DFT-HSE06 predicts that interstitial Au in wurtzite GaN (charge +2, spin 1/2, about Cs symmetry, nucleus: Ga with 4 N at 1.89 to 1.93 Å, 1.89 Å from the atom with the most spin, mean of 2 alike) (remark: the isotropic part lacks core polarization) has a Fermi contact term for ⁶⁹Ga of -78.0 MHz and a ⁶⁹Ga anisotropic hyperfine parameter b (A∥ = a + 2b) of 0.83 MHz.
PBEsol on HSE06 geometries predicts that Ga-site Pb in monoclinic Ga₂O₃ (charge 0, spin 1/2, on the Ga site with 6 O at a mean 2.00 Å, about Cs symmetry, nucleus: Ga with 4 O at 1.81 to 1.85 Å, 3.44 Å from the atom with the most spin, mean of 2 alike) (remark: this charge is never the stable one; the isotropic part lacks core polarization) has a Fermi contact term for ⁶⁹Ga of 47.2 MHz and a ⁶⁹Ga anisotropic hyperfine parameter b (A∥ = a + 2b) of 1.86 MHz.